crystal  system  theory  remark  Bader charge on B at the site of attack [e]  leaving N Bader charge [e]  Bader charge q of the O from the incoming molecule [e]  AIM charge on the hydrogen atom being transferred [e]
amorphous SiBCN with 8% H (modelled as Si28B24N54C8H10)  reaction B-N + CH3OH → B-OCH3 + H-N of one molecule with one B-N bond, at one 1.46 Å bond picked for a low transition state, with the attacked B bonded to 2 N and 1 C, and the leaving N to 1 B and 2 Si at angles of 109° and 114° to the bond, with the molecule beside it, before it reacts  r2SCAN+rVV10  the glass is a bond-switching model  2.15  -2.31  -1.24  0.65